DFT results

Crystal & Space group & System & Functional & Result \\
\hline
cubic MgCo & Fd$\bar{3}$m & $\mathrm{Cu_{Co}}$ defect (site 1 of 2), 1 of 12 replaced & PBEsol & density of states within about 0.4 eV of the Fermi level 0.976 states/eV per atom; spin polarisation near the Fermi level -37.80 %; net spin moment of the cell 10.9 μB; largest spin moment on one atom 1.456 μB \\
tetragonal Co$_{2}$ZnSi & P4/mmm & - & SevenNet-l3i5 (machine-learned potential) & elastic constant C44 74.55 GPa; Poisson's ratio (Hill average) 0.337; longitudinal speed of sound in a polycrystal 6.074 km/s; transverse speed of sound in a polycrystal 3.015 km/s; elastic Debye temperature 446.8 K \\
Cr3As & Pm-3n & neutral Cr vacancy, 32-atom cell & PBEsol & mean outward shift of the defect site's first shell of neighbours -0.028 Å; largest shift of a host atom 0.115 Å \\
MgRuGa2 & P21/c & (010) surface, 3.7 Å film & r2SCAN & mean distance to the nearest neighbour 2.498 Å; distance between the film's outermost nuclei 3.057 Å; shortest distance between two atoms 2.396 Å \\